Simulation summary

| Crystal | Symmetry | Case | Method | Remark | Isotropic hyperfine constant a_iso of ¹³⁹La [MHz] | Anisotropic HF constant b of ¹³⁹La (defined by A∥ = a + 2b) [MHz] |
|---|---|---|---|---|---|---|
| A-type lanthanum oxide | - | Al–vacancy complex (Al_La–V_O), charge -1, spin 1/2, on the O site with 4 La at a mean 2.39 Å, about Cs symmetry, nucleus: La with 6 O at 2.38 to 2.84 Å, with the most spin, mean of 2 alike | HSE06 | hardly checked against measurements for such a metal; the orbital term is left out, and may be large; the isotropic part lacks core polarization | 72.6 | 14.0 |
| alpha-alumina | R-3c | C–La complex (C_Al–La_Al), charge -2, spin 1/2, about C1 symmetry, nucleus: La with 10 O at 2.13 to 3.09 Å and 1 C at 2.78 Å, part of the defect, 2.78 Å from the atom with the most spin | PBEsol on HSE06 geometries | the isotropic part lacks core polarization | -6.10 | 2.31 |
| zircon-type hafnium silicate | - | La–H complex (La_Hf–H_i), charge +1, spin 1/2, about C1 symmetry, nucleus: La with 8 O at 2.24 to 2.50 Å and 1 H at 2.64 Å, part of the defect, 4.79 Å from the atom with the most spin | HSE06 | the defect's images may have set the spin's place; the isotropic part lacks core polarization | 14.7 | 7.49 |
| ordered Hf0.5Zr0.5O2 | Pc | La–La complex (La_Zr–La_Zr), polar orthorhombic phase, Hf and Zr in alternate (001) planes, charge -1, spin 1/2, about C1 symmetry, nucleus: La with 8 O at 2.30 to 2.85 Å, part of the defect, 2.3 Å from the atom with the most spin | r2SCAN on HSE06 geometries | this charge is never the stable one; the isotropic part lacks core polarization | 118 | 56.2 |
| monoclinic hafnium oxide | P21/c | La–La complex (La_Hf–La_Hf), charge -1, spin 1/2, about C1 symmetry, nucleus: La with 7 O at 2.24 to 2.44 Å, part of the defect, 4.36 Å from the atom with the most spin | r2SCAN on HSE06 geometries | this charge is never the stable one; the isotropic part lacks core polarization | 11.9 | 4.59 |